Calculated properties

When monoclinic Hf₂S₅SeV (space group Cm, monoclinic) is calculated with r²SCAN+rVV10 (remark: doubtful: the gap is so narrow that the bands may be crossed or inverted), the calculated band gap is 0.12 eV.
When the (100) monoclinic CuNi₂ surface (space group C2/c, monoclinic) (9.5 Å thick layer) is calculated with r2SCAN (remark: doubtful), the surface energy is 2.29 J/m2.
We ran WC on neutral Ag_Nb in orthorhombic Ag₃NbSe₂Te₂ (space group Cmm2, orthorhombic) (32 atoms per supercell) (remark: doubtful: the moment doesn't fit the electron count, so bands are partly filled on this k-mesh) and found that its net spin moment of the cell is 2.302 μB and its largest spin moment on one atom is 0.388 μB.
We ran HSE06 on the (010) monoclinic Cl₄MgTl₂ surface (space group C2/m, monoclinic) (9.5 Å thick layer) and found that its surface energy is 0.13 J/m2.
We ran r2SCAN on Ba4Ga6Al8SiGe (space group I-42m) and found that its density is 4.714 g/cm³, its mean distance to the nearest neighbour is 2.817 Å, its lattice constant a is 6.486 Å, its lattice constant c is 21.51 Å, its mean distance from Ge to its 4 nearest neighbours is 2.675 Å and its mean distance from Si to its 4 nearest neighbours is 2.618 Å.
We ran HSE06 on the (112̄0) rhombohedral As₄BiLa₅ surface (space group R3̄m, rhombohedral) (8.7 Å thick layer) and found that its electron affinity is 3.22 eV.
When orthorhombic CdLaMg (space group Cmcm, orthorhombic) is calculated with LDA, the calculated band gap is 0.00 eV.
We ran r²SCAN+D3(BJ) on the (100) tetragonal Al₂WZn surface (space group I4̄m2, tetragonal) (7.4 Å thick layer) and found that its density of states within about 0.2 eV of the Fermi level is 0.380 states/eV per atom.
When the (010) orthorhombic CuLa₂Mg₄Pt surface (space group Amm2, orthorhombic) (10.8 Å thick layer) is calculated with PET-OMAD-S (machine-learned potential), the surface energy is 0.84 J/m2.
When the (001) tetragonal Nb₂Sn surface (space group I4/mmm, tetragonal) (18.1 Å thick layer) is calculated with HSE06, the density of states within about 0.2 eV of the Fermi level is 0.596 states/eV per atom.
We ran PBEsol on the (110) surface of TmNiSb (space group F-43m) (6.6 Å film) and found that its work function is 3.71 eV.
We ran mBEEF on the (100) tetragonal AlAsGa₄P₄ surface (space group I4̄m2, tetragonal) (7.8 Å thick layer) and found that its electron affinity is 4.15 eV.
We ran r2SCAN on a neutral Ba vacancy (next to 2 Br, 2 Sb and 2 Se) in Ba4SbSe2Br (space group I4/mmm) (32-atom cell) (remark: doubtful: the moment doesn't fit the electron count, so bands are partly filled on this k-mesh) and found that its net spin moment of the cell is 1.005 μB and its largest spin moment on one atom is 0.205 μB.
When Pb_Sr (6-fold site) in monoclinic MoO₅Sr₂ (space group C2/m, monoclinic) (on 1 of 8 sublattice sites) is calculated with HSE06, the calculated widest gap near the Fermi level is 4.083 eV and the calculated gap between filled and empty levels is 4.083 eV.
We ran PBEsol on monoclinic Ir₃Zn₇ (space group C2/m, monoclinic) and found that its density of states within about 0.2 eV of the Fermi level is 0.284 states/eV per atom, its shear modulus (Hill average) is 68.26 GPa, its Young's modulus (Hill average) is 181.7 GPa, its Poisson's ratio (Hill average) is 0.331, its longitudinal speed of sound in a polycrystal is 4.604 km/s and its transverse speed of sound in a polycrystal is 2.314 km/s.
We ran WC on Au_Cd in chalcopyrite cadmium silicon arsenide (space group I4̄2d, tetragonal) (on 1 of 10 sublattice sites) (remark: doubtful) and found that its net spin moment of the cell is 0.292 μB and its largest spin moment on one atom is 0.039 μB.